First-principles data

dried a-SiO2 slab with a free OH coverage of 1.4 nm⁻² and strained Si exposed at the surface, O atom (in CO2; bonded to C, and to Si of the surface) of reacted CO2 (inserted into a surface Si-O bond), adsorption density 0.69 nm⁻²
functional: r²SCAN ΔSCF on r²SCAN+rVV10 geometries
remark: not checked against measurements; one small patch, and a learned potential made the glass; the surface is metastable, as it has a lower form; other products may be lower
O 1s binding energy minus that of O bonded to C in gaseous CO2: -2.44 eV
initial-state contribution to the oxygen 1s chemical shift from oxygen bonded to carbon in CO2 vapour: -0.78 eV
screening contribution to the O 1s binding energy shift with respect to O bound to C in gaseous CO2: -1.66 eV

amorphous InGaZnO4 of low density (4.75 g/cm³), O atom (neighbours Ga at 1.89 Å (which has 5 O), Zn at 1.97 Å (4 O), In at 2.04 Å (5 O)), defect-free, quenched sample 7
functional: HSE06 ΔSCF on r²SCAN geometries
remark: not checked against measurements; a learned potential made the glass
O 1s core-level shift (CLS) from the mean O binding energy in the pristine film: -0.32 eV